Computed values

Compound; Space group; Method; Calculated bandgap [eV]
Tl2FePu3O12; C2/m, monoclinic; HSE06; 2.12
ordered PbBr1.5Cl0.5; C2/m, monoclinic; HSE06; 3.87